Computed values

Formula  Symmetry  Functional  B$_0$ [GPa]
MnCoNi$_3$Pt$_4$  Cm  DFT-r2SCAN  205